compound	symmetry	case	method	ΔR between polarizations at 555 nm [points]
Li3Ge	Fm-3m	wavelength: 555, thickness: 10	PBEsol	0
CsRbAu	Cmcm	wavelength: 555, thickness: 200	PBEsol	33
CaTaN2	P63/mmc	wavelength: 555, thickness: 200	PBEsol	8